Calculated properties

- layered hexagonal phase of GaN with a lutetium cation fraction of 33.3%, constrained to stay flat, lattice-matched in plane to wurtzite (0001), biaxially strained by -2%, one SQS supercell (Ga32Lu16N48): DFT (PBEsol) (remark: the same calculation in HSE06 missed its lab check) computed band gap (counting any defect levels) 1.49 eV
- non-crystalline Ga2O3, O atom (bonded to 3 Ga; 3.17 Å from the defect) at an O vacancy (charge +2; the missing O was bonded to 4 Ga; nearest metals Ga at 2.0 Å, Ga at 2.1 Å, Ga at 2.5 Å, Ga at 2.7 Å and Ga at 3.1 Å): r2SCAN meta-GGA (remark: such values missed their lab check; a learned potential made the glass) quadrupole coupling C_Q of ¹⁷O 5.22 MHz, field-gradient asymmetry η 0.61
- reduction [VOF4(H2O)]⁻ + H⁺ + e⁻ = [VF4(OH)(H2O)]⁻ in aqueous solution: r2SCAN-D4/SMD//B3LYP-D4 with 12 explicit outer waters (remark: the method's mean absolute error on like measurements is 0.30 V) standard reduction potential vs SHE 0.26 V
- SiHSiH adsorbed on Rh(100): rev-vdW-DF2 (remark: this method missed its lab check; an adsorbate has partly split) formation energy (against SiH4(g) and H2(g)) -5.07 eV